rev-vdW-DF2 predicts that BH2 on B-precovered Ru(10-15) (11.8 B/nm²) (A = 1.35 nm²) has a smallest bond length between B of the adsorbate and Ru of the surface of 2.16 Å, a smallest bond length between H of the adsorbate and Ru of the surface of 1.73 Å and a largest B-H bond length inside the adsorbate of 1.38 Å.